First-principles data

We ran GFN1-xTB (tight binding) on ordered W$_{0.5}$Mo$_{0.5}$SeS (P$\bar{6}$m2, hexagonal) (superlattice with a 4 + 4 repeat) and found that its hole effective mass (harmonic mean over directions) is 0.754 mₑ, its shear modulus (VRH average) is 31.36 GPa, its Young's modulus (Voigt–Reuss–Hill average) is 78.96 GPa, its second-order elastic constant C$_{11}$ is 165.7 GPa, its second-order elastic constant C$_{12}$ is 31.72 GPa and its second-order elastic constant C$_{13}$ is 12.18 GPa.